ZrNiPtZn (F-43m, #216) | r²SCAN | ΔEf -0.66 eV atom⁻¹
C5H14Cl4N3Sb (P-1, #2) | r²SCAN+rVV10 | ΔEf -0.39 eV atom⁻¹
Tl2PtBrCl5 (I4mm, #107) | r²SCAN+rVV10 | ΔEf -0.98 eV atom⁻¹
Ba4Zn3Ge (Pmm2) | r²SCAN | ΔEf -0.30 eV atom⁻¹
AgSe5 (Cc, #9) | r²SCAN+rVV10 | ΔEf 0.09 eV atom⁻¹
C14H12CdN4OS2 (C2/c, #15) | r²SCAN+rVV10 | ΔEf -0.07 eV atom⁻¹
Pt8Sn (I4/mmm) | r²SCAN | ΔEf -0.17 eV atom⁻¹
La4In (I4/m, #87) | r²SCAN | ΔEf -0.29 eV atom⁻¹
Li2AgIn8 (P4/mmm, #123) | r²SCAN | ΔEf -0.15 eV atom⁻¹
Ag2Se2O7 (P-1, #2) | r²SCAN | ΔEf -0.52 eV atom⁻¹
La3Pd4Zn2 (C2/m, #12) | r²SCAN | ΔEf -0.77 eV atom⁻¹
Co2P3O10 (P21/m, #11) | r²SCAN+U | ΔEf -2.09 eV atom⁻¹
CaY3Co (Pm-3m, #221) | r²SCAN | ΔEf 0.03 eV atom⁻¹
MnAu2Zn (P4/mmm, #123) | r²SCAN | ΔEf -0.29 eV atom⁻¹
Sc3BC3 (Cmcm, #63) | r²SCAN | ΔEf -0.68 eV atom⁻¹
VW2Al (P42/mmc, #131) | r²SCAN | ΔEf -0.14 eV atom⁻¹
Hf2VTe4 (C2/m, #12) | r²SCAN+rVV10 | ΔEf -0.83 eV atom⁻¹
LiBrF4 (I-4, #82) | r²SCAN | ΔEf -1.66 eV atom⁻¹
Sc12Co6Pt (Im-3) | r²SCAN | ΔEf -0.26 eV atom⁻¹
Ta2Se2S (P21/m, #11) | r²SCAN | ΔEf -0.97 eV atom⁻¹
Cu2Ga2Al (Pmmn) | r²SCAN | ΔEf -0.12 eV atom⁻¹
Mn3NiPt4 (I4/mmm) | r²SCAN | ΔEf -0.61 eV atom⁻¹
Ba5Ca4Mg2 (Pbam, #55) | r²SCAN | ΔEf 0.00 eV atom⁻¹
BaAu2In (Pnma, #62) | r²SCAN | ΔEf -0.68 eV atom⁻¹